[harmonic transition-state theory on r²SCAN+rVV10//rev-vdW-DF2] Rh(CH3)Cl2* + H* → RhCl2* + CH4* step on the (111) surface of Rh (remark: the same calculation in rev-vdW-DF2 missed its lab check on barriers; the slab's lower magnetic state isn't used): log10 of the site-normalized forward rate constant in s⁻¹ at unit coverages, 200 °C = 4.8, log10 of the site-normalized forward rate constant in s⁻¹ at unit coverages, 300 °C = 6.2, log10 of the site-normalized forward rate constant in s⁻¹ at unit coverages, 400 °C = 7.2, log₁₀(k_−1/s⁻¹), reverse step, per site with θ = 1 for each reacting adsorbate, T = 300 °C = 4.6
[harmonic transition-state theory on rev-vdW-DF2] dissociation of adsorbed CHCHCCH2O into adsorbed CHCHCCHO and H on Ru(10-15) (remark: this method missed its lab check on barriers): log10(kf/s⁻¹) at 200 °C = 8.9, log10(kf/s⁻¹) at 300 °C = 9.8, log10(kf/s⁻¹) at 400 °C = 10.4, log₁₀(k_−1/s⁻¹), reverse step, per site with θ = 1 for each reacting adsorbate, T = 300 °C = 4.7
[harmonic transition-state theory on RPBE//rev-vdW-DF2] the reaction Mo(CH3)Cl3* + H* → MoCl3* + CH4* on Mo(110) (remark: a bond is so stretched that an adsorbate may be little more than its pieces; probably too high; only an estimate, as no saddle converged; further bonds break past the saddle): log10 of the site-normalized forward rate constant in s⁻¹ at unit coverages, 200 °C = -0.6, log10 of the site-normalized forward rate constant in s⁻¹ at unit coverages, 300 °C = 2.0, log10 of the site-normalized forward rate constant in s⁻¹ at unit coverages, 400 °C = 3.9